First-principles data

With transition-state theory on rev-vdW-DF2//r²SCAN+rVV10 (no better than guessing on published processes), we obtain for the initial uptake of TiCl4 after the inhibitor acetic acid (100 Pa; a full layer wherever it stays) on clean TiN(100) versus NH2/NH-terminated amorphous Si3N4 (4.3 and 4.3 nm⁻², respectively) (partial pressure of the precursor: 10 Pa) (remark: this method missed its lab check on sticking probabilities; first steps on ideal surfaces, not a film's selectivity; one patch of a glass that a learned potential made; the limits are for a further step that takes 1 s or no time; the slab has a lower form; this approach missed its lab check on selectivity; uptake on TiN(100) is rough) a lower limit of log10 of the uptake rate on TiN(100) over that on Si3N4 at 150 °C of -7.9, a lower limit of log10 of the uptake rate on TiN(100) over that on Si3N4 at 250 °C of -9.0, a lower limit of log10 of the uptake rate on TiN(100) over that on Si3N4 at 350 °C of -9.7, an upper limit of log10 of the uptake rate on TiN(100) over that on Si3N4 at 150 °C of 3.1, an upper limit of log10 of the uptake rate on TiN(100) over that on Si3N4 at 250 °C of 2.4 and an upper limit of log10 of the uptake rate on TiN(100) over that on Si3N4 at 350 °C of 1.9.